Relaxed structures from a DFT study of Ru on Si's site at the 30° Shockley partial in Si (Fd-3m)

They can include metastable forms and reference structures, such as a clean host or a free molecule. Learned potentials proposed many of the starting structures, and made any amorphous part.

The defect in the dipole's cell (RuSi575, charge +2), relaxed in r2SCAN:
576
Lattice="20.5541 -18.8822 0.9265 19.5229 18.8822 -0.7957 0 0 15.3992" pbc="T T T"
Si 11.991 9.026 -0.315
Si 27.574 9.814 -0.27
Si 16.5 5.889 -0.15
Si 25.393 6.665 -0.167
Si 25.366 9.016 -0.184
Si 14.224 9.827 -0.215
Si 14.239 12.203 -0.211
Si 16.556 3.531 -0.078
Si 23.24 3.526 -0.055
Si 23.18 5.881 -0.119
Si 18.726 6.667 -0.12
Si 18.703 9.027 -0.143
Si 20.928 9.805 -0.138
Si 20.934 12.165 -0.116
Si 23.154 12.948 -0.141
Si 16.484 12.966 -0.136
Si 16.532 15.329 -0.074
Si 23.188 15.306 -0.076
Si 21.029 2.741 -0.035
Si 18.776 16.111 -0.041
Si 12.382 -0.41 0.144
Si 18.931 -0.395 0.091
Si 14.557 0.389 0.075
Si 21.141 0.386 0.077
Si 19.058 -2.751 0.188
Si 12.424 -2.777 0.267
Si 25.768 -2.752 0.277
Si 28.091 -6.667 0.415
Si 10.288 -6.033 0.433
Si 10.282 -3.724 0.433
Si 8.049 -6.732 0.549
Si 30.326 -5.851 0.52
Si 30.337 -3.466 0.475
Si 5.872 -2.773 0.661
Si 32.593 -2.7 0.814
Si 5.948 -0.392 0.834
Si 3.781 0.411 0.922
Si 39.483 -0.398 1.024
Si 37.268 0.403 1.046
Si 32.777 -0.347 1.213
Si 4.062 2.764 1.158
Si 6.33 3.529 1.239
Si 6.378 5.894 1.321
Si 33.108 3.616 1.433
Si 33.133 5.952 1.483
Si 8.627 6.645 1.522
Si 28.706 6.714 1.616
Si 28.69 9.054 1.634
Si 10.877 9.833 1.586
Si 9.181 -0.622 1.713
Si 10.951 2.694 1.682
Si 30.905 2.874 1.689
Si 13.137 5.878 1.683
Si 26.512 5.891 1.749
Si 15.351 9.038 1.724
Si 24.255 9.796 1.749
Si 13.176 3.515 1.766
Si 26.56 3.536 1.81
Si 19.846 5.883 1.815
Si 15.366 6.672 1.756
Si 22.065 6.662 1.807
Si 22.037 9.018 1.786
Si 17.584 9.813 1.774
Si 24.251 12.148 1.769
Si 17.597 12.176 1.792
Si 19.827 12.956 1.813
Si 17.687 2.747 1.871
Si 24.361 2.743 1.874
Si 19.907 3.525 1.88
Si 19.876 15.315 1.88
Si 22.102 16.108 1.866
Si 15.608 -0.397 2.048
Si 22.289 -0.4 1.999
Si 28.823 -0.388 2.02
Si 11.244 0.368 2.04
Si 17.818 0.392 2.016
Si 24.496 0.388 1.976
Si 17.952 -16.12 2.087
Si 20.179 -15.326 2.069
Si 20.186 -3.534 2.123
Si 15.732 -2.753 2.133
Si 22.406 -2.755 2.134
Si 20.237 -12.965 2.151
Si 15.822 -12.156 2.204
Si 22.467 -12.183 2.169
Si 15.825 -9.806 2.232
Si 22.488 -9.821 2.202
Si 18.041 -9.026 2.196
Si 18.021 -6.67 2.185
Si 24.712 -6.681 2.232
Si 13.573 -5.903 2.244
Si 20.239 -5.891 2.178
Si 13.53 -3.549 2.194
Si 26.909 -3.534 2.24
Si 11.389 -9.062 2.349
Si 24.721 -9.045 2.251
Si 26.943 -5.897 2.314
Si 9.166 -2.881 2.324
Si 29.132 -2.715 2.327
Si 30.883 0.612 2.294
Si 29.202 -9.856 2.408
Si 11.376 -6.724 2.37
Si 31.451 -6.668 2.472
Si 6.941 -5.959 2.492
Si 6.957 -3.619 2.539
Si 33.695 -5.902 2.647
Si 33.742 -3.537 2.714
Si 7.246 0.366 2.69
Si 36.005 -2.77 2.796
Si 2.699 -0.403 2.831
Si 0.502 0.401 2.868
Si 36.272 -0.414 2.999
Si 34.109 0.395 3.058
Si 7.475 2.705 3.15
Si 34.2 2.769 3.3
Si 32.031 6.724 3.426
Si 9.747 3.431 3.538
Si 9.752 5.821 3.48
Si 11.993 9.023 3.535
Si 29.799 3.72 3.574
Si 29.793 6.028 3.555
Si 11.988 6.644 3.582
Si 14.23 9.809 3.642
Si 27.584 9.811 3.585
Si 14.322 2.737 3.733
Si 27.664 2.766 3.742
Si 16.493 5.891 3.701
Si 23.188 5.882 3.733
Si 18.721 6.668 3.73
Si 25.401 6.67 3.682
Si 18.701 9.029 3.706
Si 25.37 9.023 3.667
Si 20.926 9.809 3.711
Si 14.253 12.176 3.655
Si 20.936 12.17 3.732
Si 16.491 12.952 3.724
Si 23.16 12.952 3.706
Si 21.038 2.743 3.817
Si 16.548 3.53 3.774
Si 23.248 3.525 3.797
Si 16.548 15.312 3.795
Si 23.205 15.312 3.77
Si 18.784 16.105 3.82
Si 18.974 -0.392 3.936
Si 21.185 0.389 3.926
Si 27.711 0.401 3.917
Si 21.273 -16.117 3.988
Si 16.882 -15.311 4.035
Si 23.514 -15.324 4.014
Si 19.066 -2.748 4.038
Si 12.23 -0.426 4.049
Si 25.541 -0.4 3.954
Si 14.447 0.387 3.955
Si 16.921 -12.954 4.111
Si 23.577 -12.963 4.097
Si 19.139 -12.172 4.085
Si 19.15 -9.813 4.118
Si 21.374 -9.034 4.124
Si 21.356 -6.675 4.112
Si 16.908 -5.89 4.111
Si 23.583 -5.9 4.143
Si 16.855 -3.535 4.059
Si 23.534 -3.542 4.081
Si 12.417 -2.772 4.124
Si 25.755 -2.75 4.128
Si 25.819 -12.19 4.163
Si 12.511 -9.827 4.247
Si 25.846 -9.822 4.188
Si 14.717 -9.025 4.166
Si 14.696 -6.675 4.158
Si 28.086 -9.045 4.307
Si 28.096 -6.665 4.262
Si 10.244 -5.91 4.29
Si 10.223 -3.55 4.296
Si 30.348 -3.458 4.305
Si 8.044 -6.723 4.404
Si 30.333 -5.847 4.36
Si 5.91 -2.793 4.504
Si 32.634 -2.739 4.637
Si 6.115 -0.429 4.626
Si 3.9 0.391 4.732
Si 30.947 0.611 4.75
Si 39.505 -0.408 4.923
Si 33.006 -0.407 4.962
Si 37.323 0.401 4.968
Si 4.078 2.753 4.999
Si 6.342 3.517 5.074
Si 33.143 3.621 5.248
Si 6.384 5.886 5.162
Si 33.147 5.957 5.323
Si 30.948 2.864 5.396
Si 8.631 6.641 5.367
Si 10.875 9.835 5.433
Si 10.923 2.681 5.547
Si 13.127 5.867 5.537
Si 28.703 6.727 5.514
Si 28.69 9.063 5.509
Si 13.161 3.5 5.621
Si 26.508 5.899 5.61
Si 15.36 6.664 5.612
Si 15.35 9.031 5.585
Si 22.035 9.019 5.634
Si 17.584 9.807 5.629
Si 24.252 9.798 5.598
Si 24.245 12.149 5.623
Si 17.69 2.749 5.717
Si 24.362 2.743 5.736
Si 19.908 3.528 5.727
Si 26.56 3.544 5.665
Si 19.846 5.885 5.662
Si 22.065 6.664 5.653
Si 17.601 12.169 5.651
Si 19.831 12.953 5.666
Si 19.885 15.313 5.736
Si 22.112 16.107 5.714
Si 29.018 -0.353 5.766
Si 17.841 0.395 5.839
Si 17.962 -16.114 5.943
Si 20.185 -15.317 5.926
Si 15.641 -0.397 5.855
Si 22.281 -0.399 5.889
Si 24.488 0.39 5.885
Si 20.241 -12.958 6.004
Si 22.47 -12.174 6.022
Si 15.833 -12.15 6.049
Si 18.045 -9.023 6.048
Si 18.021 -6.668 6.039
Si 20.239 -5.889 6.031
Si 13.536 -3.552 6.042
Si 20.186 -3.532 5.976
Si 15.737 -2.752 5.975
Si 22.405 -2.754 5.989
Si 11.091 0.35 5.988
Si 15.828 -9.8 6.082
Si 22.493 -9.813 6.053
Si 24.726 -9.036 6.102
Si 24.722 -6.671 6.081
Si 13.579 -5.904 6.087
Si 26.929 -3.515 6.081
Si 11.391 -9.06 6.175
Si 11.379 -6.724 6.171
Si 26.956 -5.884 6.158
Si 29.164 -2.695 6.158
Si 29.202 -9.859 6.256
Si 31.447 -6.666 6.32
Si 9.141 -2.87 6.301
Si 6.934 -5.96 6.351
Si 6.939 -3.621 6.42
Si 33.695 -5.915 6.501
Si 33.744 -3.554 6.567
Si 7.082 0.395 6.641
Si 35.999 -2.771 6.651
Si 2.76 -0.404 6.651
Si 0.56 0.398 6.716
Si 36.214 -0.409 6.876
Si 34.042 0.436 6.915
Si 9.137 -0.617 6.953
Si 7.445 2.723 7.019
Si 34.182 2.791 7.15
Si 9.745 5.827 7.334
Si 32.041 6.729 7.269
Si 9.731 3.44 7.394
Si 29.869 3.562 7.392
Si 29.844 5.919 7.395
Si 11.984 6.646 7.433
Si 11.991 9.025 7.384
Si 27.571 9.82 7.441
Si 25.388 6.674 7.534
Si 25.363 9.023 7.517
Si 14.226 9.818 7.5
Si 14.244 12.19 7.522
Si 14.334 2.737 7.58
Si 27.687 2.773 7.59
Si 16.554 3.533 7.622
Si 23.238 3.529 7.647
Si 16.499 5.891 7.552
Si 23.178 5.884 7.584
Si 18.725 6.668 7.581
Si 18.703 9.028 7.56
Si 20.927 9.806 7.563
Si 20.933 12.166 7.588
Si 23.153 12.949 7.561
Si 16.488 12.956 7.576
Si 23.188 15.307 7.628
Si 27.94 0.437 7.744
Si 21.029 2.743 7.667
Si 16.542 15.317 7.653
Si 18.784 16.107 7.673
Si 21.285 -16.116 7.837
Si 12.38 -0.409 7.843
Si 18.934 -0.394 7.797
Si 25.707 -0.393 7.792
Si 14.555 0.39 7.774
Si 21.145 0.388 7.788
Si 16.877 -15.311 7.887
Si 23.525 -15.327 7.857
Si 23.582 -12.965 7.943
Si 19.14 -12.17 7.937
Si 16.848 -3.532 7.911
Si 23.549 -3.531 7.928
Si 19.059 -2.749 7.89
Si 16.92 -12.952 7.961
Si 25.824 -12.196 8.008
Si 19.153 -9.811 7.969
Si 25.848 -9.826 8.036
Si 14.714 -9.027 8.017
Si 21.377 -9.03 7.975
Si 14.687 -6.677 8.011
Si 21.365 -6.67 7.961
Si 16.9 -5.888 7.963
Si 23.592 -5.892 7.991
Si 12.423 -2.776 7.966
Si 25.78 -2.749 7.975
Si 12.498 -9.809 8.095
Si 28.093 -6.667 8.11
Si 10.287 -6.031 8.134
Si 10.281 -3.722 8.133
Si 28.086 -9.047 8.155
Si 30.328 -5.846 8.21
Si 30.336 -3.455 8.155
Si 8.048 -6.728 8.254
Si 5.872 -2.772 8.364
Si 32.619 -2.76 8.484
Si 5.945 -0.392 8.54
Si 3.777 0.41 8.634
Si 32.967 -0.431 8.789
Si 39.519 -0.406 8.767
Si 37.318 0.397 8.819
Si 4.061 2.763 8.861
Si 6.329 3.528 8.94
Si 6.377 5.893 9.022
Si 33.149 3.623 9.121
Si 33.147 5.96 9.172
Si 8.626 6.644 9.222
Si 28.716 6.704 9.327
Si 28.696 9.047 9.34
Si 10.875 9.834 9.283
Si 9.181 -0.621 9.411
Si 10.95 2.694 9.381
Si 30.959 2.862 9.351
Si 13.136 5.879 9.383
Si 26.513 5.903 9.449
Si 15.351 9.035 9.436
Si 13.175 3.516 9.466
Si 26.56 3.552 9.504
Si 19.844 5.883 9.515
Si 15.365 6.671 9.461
Si 22.063 6.664 9.507
Si 22.037 9.019 9.487
Si 17.583 9.812 9.48
Si 24.254 9.798 9.451
Si 24.251 12.149 9.471
Si 17.597 12.175 9.505
Si 19.827 12.954 9.519
Si 17.685 2.746 9.571
Si 24.365 2.745 9.573
Si 19.905 3.526 9.58
Si 19.876 15.313 9.593
Si 22.102 16.107 9.573
Si 15.604 -0.398 9.747
Si 22.311 -0.398 9.705
Si 11.244 0.369 9.739
Si 17.813 0.392 9.714
Si 24.53 0.393 9.683
Si 31.096 0.56 9.686
Si 17.959 -16.117 9.794
Si 20.184 -15.323 9.773
Si 20.192 -3.53 9.823
Si 15.73 -2.753 9.833
Si 22.414 -2.753 9.834
Si 28.968 -0.416 9.788
Si 20.24 -12.963 9.854
Si 15.834 -12.151 9.902
Si 22.47 -12.182 9.87
Si 15.829 -9.802 9.932
Si 22.49 -9.819 9.903
Si 18.046 -9.022 9.896
Si 18.024 -6.667 9.885
Si 24.715 -6.681 9.931
Si 13.573 -5.903 9.944
Si 20.243 -5.887 9.878
Si 13.529 -3.549 9.894
Si 26.917 -3.54 9.934
Si 11.391 -9.061 10.049
Si 24.722 -9.044 9.951
Si 26.947 -5.902 10.012
Si 9.167 -2.88 10.024
Si 29.15 -2.751 10.04
Si 29.2 -9.857 10.108
Si 11.376 -6.723 10.07
Si 31.445 -6.668 10.17
Si 6.941 -5.957 10.196
Si 6.958 -3.617 10.241
Si 33.678 -5.88 10.365
Si 7.249 0.368 10.391
Si 33.699 -3.505 10.454
Si 35.976 -2.769 10.504
Si 2.702 -0.406 10.551
Si 0.505 0.398 10.605
Si 36.186 -0.41 10.726
Si 33.987 0.395 10.819
Si 7.476 2.706 10.85
Si 34.189 2.765 11.008
Si 32.039 6.714 11.121
Si 9.748 3.432 11.238
Si 9.752 5.823 11.18
Si 29.817 5.976 11.248
Si 11.99 9.027 11.236
Si 29.843 3.642 11.295
Si 11.988 6.646 11.282
Si 14.223 9.821 11.348
Si 27.586 9.807 11.287
Si 14.32 2.737 11.432
Si 27.667 2.788 11.436
Si 16.494 5.887 11.402
Si 23.188 5.883 11.431
Si 18.721 6.666 11.431
Si 25.401 6.67 11.384
Si 18.702 9.027 11.408
Si 25.371 9.022 11.367
Si 20.927 9.807 11.412
Si 14.237 12.194 11.366
Si 20.939 12.168 11.435
Si 16.479 12.963 11.428
Si 23.162 12.951 11.408
Si 21.038 2.743 11.514
Si 16.547 3.527 11.474
Si 23.249 3.527 11.494
Si 16.523 15.326 11.505
Si 23.21 15.31 11.472
Si 18.766 16.107 11.524
Si 18.97 -0.394 11.63
Si 21.181 0.388 11.617
Si 21.27 -16.117 11.695
Si 16.873 -15.315 11.738
Si 23.511 -15.325 11.718
Si 19.066 -2.75 11.736
Si 12.228 -0.427 11.748
Si 25.594 -0.4 11.66
Si 14.444 0.386 11.654
Si 27.786 0.427 11.65
Si 16.916 -12.958 11.813
Si 23.575 -12.965 11.799
Si 19.136 -12.172 11.787
Si 19.15 -9.813 11.819
Si 21.375 -9.032 11.824
Si 21.361 -6.672 11.811
Si 16.908 -5.892 11.81
Si 23.589 -5.895 11.842
Si 16.855 -3.537 11.758
Si 23.546 -3.534 11.78
Si 12.416 -2.773 11.824
Si 25.778 -2.752 11.829
Si 25.816 -12.193 11.864
Si 12.51 -9.834 11.944
Si 25.842 -9.827 11.889
Si 14.716 -9.03 11.866
Si 14.696 -6.679 11.858
Ru 30.276 0.904 11.886
Si 28.08 -9.053 12.008
Si 28.087 -6.677 11.963
Si 10.245 -5.912 11.99
Si 10.223 -3.551 11.996
Si 30.333 -3.501 12.012
Si 8.046 -6.727 12.104
Si 30.32 -5.872 12.063
Si 5.914 -2.792 12.205
Si 32.527 -2.591 12.324
Si 6.125 -0.429 12.328
Si 3.913 0.391 12.436
Si 32.387 -0.147 12.508
Si 39.446 -0.405 12.638
Si 37.238 0.401 12.694
Si 4.081 2.754 12.701
Si 6.344 3.518 12.774
Si 6.385 5.886 12.863
Si 33.116 3.6 12.963
Si 33.129 5.941 13.027
Si 30.951 2.749 13.146
Si 8.631 6.642 13.068
Si 10.874 9.836 13.136
Si 10.924 2.681 13.247
Si 13.127 5.868 13.236
Si 28.716 6.696 13.205
Si 28.696 9.04 13.2
Si 13.161 3.501 13.321
Si 26.513 5.888 13.305
Si 15.36 6.663 13.31
Si 15.35 9.029 13.28
Si 22.037 9.017 13.334
Si 17.583 9.808 13.327
Si 24.254 9.795 13.299
Si 24.248 12.146 13.323
Si 17.599 12.171 13.346
Si 17.69 2.746 13.415
Si 24.362 2.743 13.429
Si 19.908 3.526 13.425
Si 26.565 3.532 13.379
Si 19.847 5.883 13.361
Si 22.065 6.662 13.352
Si 19.83 12.954 13.363
Si 19.882 15.314 13.43
Si 22.111 16.107 13.41
Si 29.084 -0.377 13.506
Si 17.839 0.393 13.534
Si 20.17 -15.321 13.629
Si 15.638 -0.399 13.552
Si 22.274 -0.403 13.571
Si 24.48 0.389 13.567
Si 17.941 -16.117 13.652
Si 20.234 -12.961 13.706
Si 15.818 -12.162 13.75
Si 22.464 -12.176 13.723
Si 18.039 -9.028 13.748
Si 18.018 -6.672 13.738
Si 20.238 -5.892 13.73
Si 13.535 -3.554 13.742
Si 20.186 -3.535 13.674
Si 15.736 -2.754 13.674
Si 22.406 -2.757 13.685
Si 11.094 0.35 13.689
Si 15.822 -9.81 13.782
Si 22.491 -9.813 13.753
Si 24.725 -9.035 13.802
Si 24.723 -6.668 13.782
Si 13.578 -5.908 13.786
Si 26.935 -3.509 13.79
Si 11.391 -9.068 13.873
Si 11.379 -6.73 13.87
Si 26.959 -5.881 13.861
Si 29.185 -2.71 13.877
Si 29.202 -9.858 13.957
Si 31.44 -6.667 14.024
Si 6.935 -5.96 14.049
Si 9.143 -2.87 14.001
Si 6.942 -3.622 14.119
Si 33.664 -5.851 14.189
Si 33.677 -3.462 14.243
Si 35.947 -2.74 14.345
Si 2.757 -0.405 14.342
Si 7.09 0.396 14.34
Si 0.555 0.399 14.4
Si 35.98 -0.365 14.547
Si 33.706 0.454 14.559
Si 9.142 -0.618 14.655
Si 7.449 2.724 14.719
Si 34.14 2.775 14.869
Si 9.746 5.828 15.034
Si 32.03 6.718 14.974
Si 9.733 3.441 15.094
Si 29.868 3.531 15.11
Si 29.837 5.894 15.098
Si 11.985 6.647 15.133
Si 14.335 2.736 15.279
Si 27.682 2.741 15.296
Si 27.882 0.39 15.399
Si 21.282 -16.117 15.533
Si 25.655 -0.402 15.471
Si 16.844 -15.324 15.594
Si 23.522 -15.327 15.555
Si 23.581 -12.966 15.641
Si 19.125 -12.178 15.637
Si 16.847 -3.535 15.609
Si 23.541 -3.537 15.628
Si 16.902 -12.965 15.663
Si 25.823 -12.197 15.708
Si 19.147 -9.818 15.669
Si 25.847 -9.827 15.736
Si 14.709 -9.032 15.717
Si 21.372 -9.035 15.675
Si 14.685 -6.681 15.71
Si 21.36 -6.675 15.66
Si 16.898 -5.891 15.661
Si 23.587 -5.897 15.691
Si 12.495 -9.818 15.796
Si 28.084 -9.047 15.855
